Calculated properties

| Formula | Case | Method | Remark | Result |
|---|---|---|---|---|
| gas-phase reaction AuCl(OH2) → AuCl + H2O | - | ωB97M(2)//PBE0-D3(BJ) | this method missed its lab check | reaction enthalpy for bond cleavage at 298 K 116.0 kJ/mol |
| gas-phase reaction SbH2(NHtBu) → SbH2 + NHtBu | - | CCSD(T)//PBE0-D3(BJ) | not checked against measurements | reaction enthalpy for bond cleavage at 298 K 233.0 kJ/mol |
| gas-phase reaction ZrCl3I → ZrCl3 + I | - | ωB97M-V//PBE0-D3(BJ) | not checked against measurements | reaction enthalpy for bond cleavage at 298 K 310.6 kJ/mol; reaction Gibbs energy, Δ_rG, at T = 298 K and p = 1 bar 271 kJ/mol; reaction Gibbs energy, Δ_rG, at T = 500 K and p = 1 bar 244 kJ/mol; reaction Gibbs energy, Δ_rG, at T = 700 K and p = 1 bar 217 kJ/mol |
| gas-phase reaction ZrCl3(OSiMe3) → ZrCl3 + OSiMe3 | - | ωB97M(2)//PBE0-D3(BJ) | not checked against measurements | reaction enthalpy for bond cleavage at 298 K 565.3 kJ/mol |
| gas-phase reaction MgCp(hmds) → MgCp + hmds | hmds: bis(trimethylsilyl)amido | ωB97M(2)//PBE0-D3(BJ) | not checked against measurements | reaction enthalpy for bond cleavage at 298 K 394.3 kJ/mol |
| gas-phase reaction PMe2(NHMe) → PMe2 + NHMe | - | ωB97M(2)//PBE0-D3(BJ) | not checked against measurements | reaction enthalpy for bond cleavage at 298 K 322.7 kJ/mol |
| gas-phase reaction In(SiCl3)Cl2 → InCl2 + SiCl3 | - | ωB97M(2)//PBE0-D3(BJ) | not checked against measurements | reaction enthalpy for bond cleavage at 298 K 249.4 kJ/mol |
| gas-phase reaction W(nPr)Cl5 → WCl5 + nPr | - | PBE0-D3(BJ) | spin-orbit coupling is treated only roughly | reaction enthalpy for bond cleavage at 298 K 93.1 kJ/mol; reaction entropy at 298 K and 1 bar 204 J/(mol K) |
| gas-phase reaction Ir(iPr-amd)(C2H4)2 → Ir(iPr-amd)(C2H4) + C2H4 | iPr-amd: N,N'-diisopropylacetamidinato | CCSD(T)//PBE0-D3(BJ) | not checked against measurements | reaction enthalpy for bond cleavage at 298 K 205.7 kJ/mol |
| gas-phase reaction Ag(EtCp) → Ag + EtCp | - | PBE0-D3(BJ) | not checked against measurements | reaction enthalpy for bond cleavage at 298 K 132.0 kJ/mol; reaction entropy at 298 K and 1 bar 121 J/(mol K) |
| gas-phase reaction Cr(nacnac)3 → Cr(nacnac)2 + nacnac | nacnac: N,N'-dimethyl-2,4-pentanediiminato | ωB97M-V//PBE0-D3(BJ) | not checked against measurements | reaction enthalpy for bond cleavage at 298 K 296.6 kJ/mol; reaction Gibbs energy, Δ_rG, at T = 298 K and p = 1 bar 220 kJ/mol; reaction Gibbs energy, Δ_rG, at T = 500 K and p = 1 bar 168 kJ/mol; reaction Gibbs energy, Δ_rG, at T = 700 K and p = 1 bar 116 kJ/mol |
| the gas-phase reaction RuCpEt(CO)2 → RuEt(CO)2 + Cp | - | PBE0-D3(BJ) | not checked against measurements | reaction enthalpy for bond cleavage at 298 K 359.1 kJ/mol; reaction entropy at 298 K and 1 bar 209 J/(mol K) |
| gas-phase reaction Mn(mmp)2 → Mn(mmp) + mmp | mmp: 1-methoxy-2-methyl-2-propoxo | r²SCAN-D4//PBE0-D3(BJ) | not checked against measurements | reaction enthalpy for bond cleavage at 298 K 392.8 kJ/mol |
| gas-phase reaction In(mmp) → In + mmp | mmp: 1-methoxy-2-methyl-2-propoxo | CCSD(T)//PBE0-D3(BJ) | not checked against measurements; spin-orbit coupling is treated only roughly | reaction enthalpy for bond cleavage at 298 K 375.5 kJ/mol |
| gas-phase reaction AlF3(OMe2) → AlF3 + Me2O | - | ωB97M(2)//PBE0-D3(BJ) | this method missed its lab check | reaction enthalpy for bond cleavage at 298 K 146.9 kJ/mol |
| gas-phase reaction Sn(NMe2)(OiPr)3 → Sn(NMe2)(OiPr)2 + OiPr | - | ωB97M-V//PBE0-D3(BJ) | not checked against measurements; unsure, as CCSD(T) disagrees | reaction enthalpy for bond cleavage at 298 K 318.6 kJ/mol; reaction Gibbs energy, Δ_rG, at T = 298 K and p = 1 bar 253 kJ/mol; reaction Gibbs energy, Δ_rG, at T = 500 K and p = 1 bar 206 kJ/mol; reaction Gibbs energy, Δ_rG, at T = 700 K and p = 1 bar 159 kJ/mol |